Calculations on the (110) surface of Ir4CuAl5 in P4/mmm (8.4 Å film) with r2SCAN+SOC yield a work function of 5.03 eV.
With r2SCAN+D3(BJ), we obtain for a sheet of CuClI in C2/m (2 layers) (remark: doubtful) a work function of 5.85 eV.
Calculations on a sheet of Ta2WS5Se in Cm (1 layer) with r2SCAN+rVV10 (remark: doubtful) yield a work function of 5.91 eV.
Calculations on the Au₃Hf₂Pd (110) surface in P4mm (film thickness 7.4 Å) with HISS yield a work function of 4.56 eV.
With r²SCAN, we obtain for the (100) surface of SrIr2In2 in P4/nmm (6.7 Å film) a work function of 3.68 eV.
Calculations on the Al₂HfSc₄ (101̄1) surface in R3̄m (film thickness 8.2 Å) with HSE06 yield a work function of 2.82 eV.
Calculations on the NbTa₂W₅ (100) surface in I4/mmm (film thickness 11.3 Å) with r2SCAN+SOC yield a work function of 4.80 eV.
Calculations on the (010) surface of NbCo in Pnma (7.9 Å film) with HSE06 yield a work function of 4.59 eV.
Calculations on the AlCo₂Ni (100) surface in I4̄m2 (film thickness 9.1 Å) with PBEsol yield a work function of 4.79 eV.
Calculations on the TbTl₃ (111) surface in Pm3̄m (film thickness 5.4 Å) with LDA+U (remark: not the ground state) yield a work function of 3.86 eV.
With PBEsol, we obtain for a slab cut parallel to the (001) plane of Nb₂Ta₈Zr (film thickness ~7 Å, plane indexed on the ordered lattice) a work function of 3.94 eV.
With HSE06, we obtain for the NNb₂Zr (100) surface in P4/nmm (film thickness 9.8 Å) a work function of 3.30 eV.
Calculations on a (101) film of W2Cr (about 12 Å thick ({310} on the underlying cubic axes), with Mo for the outermost W) with HISS yield a work function of 3.32 eV.
With HSEsol+SOC, we obtain for the LaSi₃Ta (112̄0) surface in P6₃/mmc (film thickness 9.3 Å) a work function of 4.39 eV.
With vdW-DF3-opt1, we obtain for the Ga₄HfV₂ (101) surface in I4/mmm (film thickness 4.0 Å) a work function of 4.76 eV.
Calculations on the (010) surface of WRu6Al5 in Cmmm (19.0 Å film) with PBEsol yield a work function of 4.72 eV.
With HSE06, we obtain for the (10-10) surface of Zr3FeAl3Si2 in P-62m (5.7 Å film) a work function of 3.64 eV.
With HSE06, we obtain for the (100) surface of TiCoGe2 in P4/nmm (3.7 Å film) (remark: doubtful) a work function of 4.61 eV.
Calculations on the LaTe₃Zr (001) surface in C2/m (film thickness 9.4 Å) with N12 yield a work function of 4.20 eV.
With TASK, we obtain for the AgGa₂Pt₃ (110) surface in P4/mmm (film thickness 4.0 Å) a work function of 4.36 eV.
Calculations on the CGaTi₂ (112̄0) surface in R3m (film thickness 4.6 Å) with PBEsol yield a work function of 3.58 eV.
With PBEsol, we obtain for the Mo₃Nb₂Ta (010) surface in Amm2 (film thickness 6.4 Å) a work function of 3.91 eV.
With r2SCAN+SOC, we obtain for the (11-20) surface of BaIr in P63/mmc (10.9 Å film) a work function of 2.25 eV.
Calculations on the CrB-type strontium monogermanide (001) surface in Cmcm (film thickness 6.2 Å) with HSE06 yield a work function of 3.01 eV.
Calculations on a slab cut parallel to the (010) plane of BaIr₂Sn₂ (around 12 Å in thickness, indices relative to the ordered structure's axes, outermost Sn exchanged for Pb) with SOGGA yield a work function of 3.70 eV.
Calculations on the (110) surface of Pt8Sn in I4/mmm (11.8 Å film) with PBEsol yield a work function of 5.61 eV.
Calculations on the (111) surface of α′-Ag3In in Pm-3m (7.2 Å film) with HSE06 (remark: doubtful) yield a work function of 4.38 eV.
With optB86b-vdW, we obtain for the (100) surface of CaIrPtSi2 in P4/nmm (4.1 Å film) (remark: doubtful) a work function of 4.25 eV.
With PBEsol, we obtain for the ε-dititanium nitride (110) surface in P4₂/mnm (film thickness 10.4 Å) a work function of 3.61 eV.
With r2SCAN+D3(BJ), we obtain for the Cu₄GaY₅ (110) surface in P4/mmm (film thickness 4.9 Å) a work function of 3.23 eV.
Calculations on the Cu3Au-type InPt₃ (311) surface (film thickness 6.0 Å) with PBEsol yield a work function of 4.98 eV.
With r2SCAN+SOC, we obtain for an ultrathin sheet of BiPd₅Se₂ in I4/mmm (1 monolayer) a work function of 4.83 eV.